Computed values

Within rev-vdW-DF2, an ordered monolayer of the sulfonic acid C6H6O3S (R-SO3H → RSO3* + H*, R = phenyl, H* on a surface anion) on bare m-WO₃(001) surface (1.84 molecules per nm², 1 per cell) (remark: protons moved, so the layer isn't quite the equation's product) is found to have a mean number of bonds to the surface of 1 per molecule and a bond length from the molecule's O to the surface's W of 2.26 Å.
Within HSE06, substitutional Sb (Sb_Ge) in Ge (with the pure elements as reservoirs) (remark: an unsure finite-size correction; not checked against measurements) is found to have a formation energy with Fermi level in mid gap of 0.66 eV, a most stable charge with Fermi level in mid gap of 1 e and a formation energy with Fermi level at valence band top (charge +1) of 0.28 eV.
The reaction [C5H7O2]* + HfCl4 → Cl* + [C5H7O2]HfCl3* at a full inhibitor layer of acetylacetone (enol) (bound by Hacac + OH* → C5H7O2* + H2O; 3.3 per nm²) on amorphous HfO₂ with 6.7 OH/nm² (1.19 nm² cell) was studied in optB88-vdW//r2SCAN+rVV10 (remark: not checked against measurements; in the adsorbed product the ligand only bridges to the surface; one patch of a glass that a learned potential made), where its reaction energy (from the separated reactants to the adsorbed products) equals -1.85 eV.
CHCCHCO(a) → CCCHCO(a) + H(a) on the Ru(101̄1) facet was studied in r2SCAN+rVV10//rev-vdW-DF2 (remark: not checked against measurements), where its reaction energy (each species adsorbed separately) equals 0.13 eV.